First-principles data

With PET-MAD-S 1.6 (machine-learned potential), we obtain for ordered NbAs<sub>0.25</sub>P<sub>0.75</sub> in Pmm2, No. 25 (-4.5% biaxial strain parallel to (001), zero out-of-plane strain) (remark: without LO-TO splitting) a highest-frequency Γ mode without LO–TO splitting of 435 cm⁻¹.
With HSE06+D3, we obtain for Sr2TeBr2 in R-3m (remark: without LO-TO splitting) a highest-frequency Γ mode without LO–TO splitting of 160 cm⁻¹.
With LDA, we obtain for MgZn<sub>2</sub>S<sub>2</sub>Se in I-4m2, No. 119 (remark: without LO-TO splitting) a highest-frequency Γ mode without LO–TO splitting of 382 cm⁻¹.
Calculations on Zn<sub>2</sub>Si in Fm-3m, No. 225 (ε<sub>biax</sub> = -1% in the (001) plane) with r²SCAN (remark: without LO-TO splitting) yield a highest-frequency Γ mode without LO–TO splitting of 249 cm⁻¹.
Calculations on Rb<sub>2</sub>LiIrI<sub>6</sub> in P-3m1, No. 164 with HSE (remark: without LO-TO splitting) yield a highest-frequency Γ mode without LO–TO splitting of 221 cm⁻¹.
With r²SCAN, we obtain for barium hexafluorostannate in R-3m, No. 166 (under uniaxial strain of +1% in the [11-20] direction) (remark: without LO-TO splitting) a highest-frequency Γ mode without LO–TO splitting of 584 cm⁻¹.
With r²SCAN, we obtain for KHBr<sub>2</sub> in R-3m, No. 166 (under uniaxial strain of -1.2% in the [1-100] direction) (remark: without LO-TO splitting) a highest-frequency Γ mode without LO–TO splitting of 840 cm⁻¹.
With PET-MAD-S 1.6 (machine-learned potential), we obtain for In3Al3P5Bi in P3m1 (remark: without LO-TO splitting) a highest-frequency Γ mode without LO–TO splitting of 447 cm⁻¹.